When Sc4(SO3)(SO4)5 in P1 is calculated with G₀W₀@r2SCAN, the calculated excess of the least direct gap over the band gap by G0W0, before the exciton is 0.02 eV. When Li₂CuGaP₂ in P4̄m2, tetragonal is calculated with G₀W₀@r2SCAN, the calculated excess of the least direct gap over the band gap by G0W0, before the exciton is 0.06 eV. When γ-Li₃PS₄ is calculated with G₀W₀@r2SCAN, the calculated excess of the least direct gap over the band gap by G0W0, before the exciton is 0.00 eV. We ran G₀W₀@r2SCAN on Cs₂SrCaH₆ in Fm3̄m, cubic and found that its calculated excess of the least direct gap over the band gap by G0W0, before the exciton is 0.00 eV.